DFT results

Crystal & Symmetry & Case & Functional & Result \\
\hline
Cd2SeTe & R3m, No. 160 & -1.2% (0001) biaxial strain & bond-order (force field) & strain energy 1.715 meV atom⁻¹; average of the two in-plane principal stresses (tension taken as positive) -0.838 GPa \\
InGa3As4 & P3m1, No. 156 & - & DFT (PBEsol) & formation energy -0.3 eV/atom \\
B1 TiC & - & - & DFT-LDA & DOS within ~0.2 eV of EF 0.152 states/eV per atom; average vF 5.535 10⁵ m/s \\
Sn2GeSi5 & Cmm2, No. 35 & - & r2SCAN meta-GGA & mean atomic volume 24 Å3/atom \\